DFT results

crystal, case, functional, remark, result
an isolated pair of neutral He and Tc atoms, "lowest electronic state found, spin-unrestricted", scalar-relativistic r2SCAN, -, net number of unpaired spins at a separation of 1.3 Å 3; net number of unpaired spins at a separation of 1.4 Å 3; net number of unpaired spins at a separation of 1.5 Å 3; net number of unpaired spins at a separation of 1.6 Å 5; net number of unpaired spins at a separation of 1.8 Å 5; net number of unpaired spins at a separation of 2 Å 5
a single Ir adatom on Ir(111) with Si in a quarter of its top layer, -, r2SCAN+rVV10, not checked against measurements; probably depends on the cell's size; the program warned about an electronic state; the added element's arrangement is assumed, "Ea (exchange mechanism, adatom with surface atom) 0.273 eV"
"Ti-O bond breaking by H₂O₂(aq), without O-O scission, in TiO₂ modeled as a Ti(OH)₃-OTi(OH)₃ cluster", "1 M etchant, 3 more waters treated explicitly, bond from the metal to the incoming group forms first", LC-ωPBE-D3(BJ)/SMD//B3LYP-D4, "this method missed its lab check; includes the metal's uptake of water; the metal may hold too few waters; forms with a further bridge, which can be much lower, were left out", "G(reactant complex) − G(separated reactants) at 25 °C 11.1 kJ mol⁻¹; ΔG_TS1 relative to the sum of the isolated reactants (Ti–O bond making, T = 25 °C) 22.2 kJ mol⁻¹; Gibbs free energy at 25 °C of intermediate Int1 (after the metal binds a new ligand other than water, before bond cleavage) referenced to the infinitely separated reactants 16.2 kJ mol⁻¹; ΔG(separated reactants → TS2) at 25 °C with 2 H transfers in TS2 58.7 kJ mol⁻¹; Gibbs free energy of the second intermediate (bond intact, new non-water ligand on the metal) relative to the separated reactants at 25 °C -1.9 kJ mol⁻¹; G(TS3) − ΣG(isolated reactants) for Ti–O bond making with H transfer at 25 °C 5.3 kJ mol⁻¹"
gaseous Fe(dmap)3, dmap: 1-dimethylamino-2-propoxo, ωB97M-V//PBE0-D3(BJ), -, ground-state 2S+1 6